Simulation summary

| Formula | System | Functional | Remark | Ti 2p3/2 chemical shift referenced to the substrate's own Ti 2p3/2 line [eV] | Initial-state contribution to the Ti 2p3/2 core-level shift relative to the substrate peak [eV] | Final-state contribution to the Ti 2p3/2 core-level shift relative to the substrate peak [eV] |
|---|---|---|---|---|---|---|
| hydroxyl-covered anatase TiO₂(001) with a terminal OH density of 4.7 × 10¹⁴ cm⁻² | Ti atom (in C12H21O2Ti; bonded to 2 O and 5 C, and to O of the surface) of the adsorbed product of the step O-H* + Ti(C5Me5)(OMe)3 → O-Ti(C5Me5)(OMe)2* + MeOH, coverage 0.78 per nm² | r2SCAN ΔSCF on r2SCAN+rVV10 geometries | its lab check passed, but had no case like this; the real surface's full reconstruction is left out; the product may have lower forms; less sure for a transition metal in a compound | -1.55 | -1.60 | 0.05 |